Q: What does DFT-PBEsol give for Gd2SbO2 in I4/mmm (on the lattice of Sc2SbO2)?
A: The average nearest-neighbor distance is 2.369 Å and the ⟨d⟩ from the Gd site to its 4 NNs is 2.163 Å.

Q: What does DFT-r2SCAN give for K2BaIrO5 in Immm (+1% biaxial strain in the (001) plane, other dimensions held)?
A: The average nearest-neighbor distance is 2.215 Å, the minimum distance from Ir to its nearest neighbors is 1.942 Å and the longest Ir–neighbour distance in the first coordination sphere is 1.949 Å.

Task: estimate the DFT-PBEsol result for rock-salt indium nitride in Fm-3m, #225 ((001)-plane biaxial strain: -2.4%, cell clamped out of plane).
Answer: average nearest-neighbor distance 2.269 Å, minimum distance from In to its nearest neighbors 2.269 Å and longest In–neighbour distance in the first coordination sphere 2.325 Å

Q: What does DFT-r2SCAN give for Ti3Ir2PdZnIn2 in Amm2, #38 (cell parameters taken from Zr3Ir2PdZnIn2)?
A: The average nearest-neighbor distance is 2.622 Å and the ⟨d⟩ from the Ti site to its 13 NNs is 3.077 Å.

Task: estimate the DFT-r2SCAN result for magnesium pyroarsenate in C2/m, #12 (cell parameters taken from Mg2Ta2O7).
Answer: average nearest-neighbor distance 1.797 Å and ⟨d⟩ from the As site to its 5 NNs 1.887 Å

Task: estimate the DFT-PBEsol result for CsRbSnI6 in I-4m2, #119.
Answer: average nearest-neighbor distance 3.134 Å

Task: estimate the DFT-PBEsol result for Pb2Zn3S2Se3 in Imm2, #44 (cell parameters taken from Cd2Zn3S2Se3).
Answer: average nearest-neighbor distance 2.434 Å and ⟨d⟩ from the Pb site to its 4 NNs 2.751 Å

Q: What does DFT-r2SCAN give for Ti3Fe2Pd in P4/mmm, #123 ((001)-plane biaxial strain: +3%, cell clamped out of plane)?
A: The average nearest-neighbor distance is 2.625 Å, the minimum distance from Pd to its nearest neighbors is 2.834 Å and the longest Pd–neighbour distance in the first coordination sphere is 2.978 Å.

Task: estimate the DFT-r2SCAN result for HfTa2C in Cmmm, #65 (+3% strain along the [100] axis, no transverse cell relaxation).
Answer: average nearest-neighbor distance 2.223 Å, minimum distance from Ta to its nearest neighbors 2.141 Å and longest Ta–neighbour distance in the first coordination sphere 2.141 Å

Q: What does DFT-HSE06 give for 2H-copper aluminum oxide (under +4.5% shear between [1-100] and [0001])?
A: The average nearest-neighbor distance is 1.877 Å, the minimum distance from Cu to its nearest neighbors is 1.868 Å and the longest Cu–neighbour distance in the first coordination sphere is 1.868 Å.

Q: What does DFT-r2SCAN give for OsGaO4 in P21/c, #14 ((100)-plane biaxial strain: +1%, cell clamped out of plane)?
A: The average nearest-neighbor distance is 1.947 Å, the minimum distance from Os to its nearest neighbors is 1.932 Å and the longest Os–neighbour distance in the first coordination sphere is 1.998 Å.

Task: estimate the r²SCAN+D3(BJ) result for tin diselenide in P-3m1, #164 (cell parameters taken from SnS2).
Answer: average nearest-neighbor distance 2.655 Å and ⟨d⟩ from the Se site to its 3 NNs 2.655 Å

Q: What does DFT-r2SCAN give for CoNiGeSi in Pm (+1% biaxial strain in the (001) plane, other dimensions held)?
A: The average nearest-neighbor distance is 2.294 Å, the minimum distance from Si to its nearest neighbors is 2.252 Å and the longest Si–neighbour distance in the first coordination sphere is 2.391 Å.

Q: What does DFT-r2SCAN give for Hf5Sc2N3 in R-3m (on the lattice of Hf5Tl2N3)?
A: The average nearest-neighbor distance is 2.409 Å and the ⟨d⟩ from the Sc site to its 12 NNs is 3.162 Å.

Task: estimate the DFT-HSE06 result for MgAsP in C222, #21 (under +0.75% shear between [001] and [010]).
Answer: average nearest-neighbor distance 2.380 Å, minimum distance from P to its nearest neighbors 2.202 Å and longest P–neighbour distance in the first coordination sphere 2.613 Å

Task: estimate the DFT-r2SCAN result for AsGa3N4 in Pmm2, #25 (cell parameters taken from InGa3N4).
Answer: average nearest-neighbor distance 1.970 Å and ⟨d⟩ from the As site to its 4 NNs 2.149 Å